Q: What does r2SCAN+SOC give for hexagonal Mn4AuGeN2 [P-6m2]?
A: The magnetocrystalline anisotropy energy per unit volume is 1.77 MJ/m³ and the magnetic anisotropy energy (MAE) is 0.28 meV per magnetic atom.

Task: estimate the r2SCAN+SOC result for orthorhombic FeCoGe4 [Cmmm].
Answer: magnetocrystalline anisotropy energy per unit volume 0.045 MJ/m³ and magnetic anisotropy energy (MAE) 0.014 meV per magnetic atom

Task: estimate the r2SCAN+SOC result for tetragonal BaCoNiGe2 [I-4m2].
Answer: magnetocrystalline anisotropy energy per unit volume 0.087 MJ/m³ and magnetic anisotropy energy (MAE) 0.055 meV per magnetic atom

Task: estimate the r2SCAN+SOC result for tetragonal ScMn4Al8 [I4/mmm].
Answer: magnetocrystalline anisotropy energy per unit volume -0.095 MJ/m³ and magnetic anisotropy energy (MAE) -0.029 meV per magnetic atom

Q: What does r2SCAN+SOC give for K3NaFe2O8 [P-3m1]?
A: The magnetocrystalline anisotropy energy per unit volume is -0.040 MJ/m³ and the magnetic anisotropy energy (MAE) is -0.027 meV per magnetic atom.

Task: estimate the r2SCAN+SOC result for Y2MnGe2 [C2/m].
Answer: magnetocrystalline anisotropy energy per unit volume 0.0033 MJ/m³ and magnetic anisotropy energy (MAE) 0.0022 meV per magnetic atom

Task: estimate the r2SCAN+SOC result for BaNi2 [P21/m].
Answer: magnetocrystalline anisotropy energy per unit volume 0.27 MJ/m³ and magnetic anisotropy energy (MAE) 0.069 meV per magnetic atom

Task: estimate the r2SCAN+SOC result for Fe9ZnSi2 [I4/mmm].
Answer: magnetocrystalline anisotropy energy per unit volume 1.14 MJ/m³, magnetic anisotropy energy (MAE) 0.11 meV per magnetic atom, anisotropy field Ba 1.6 T, κ (magnetic hardness) 0.66 and upper bound on (BH)_max 655 kJ/m³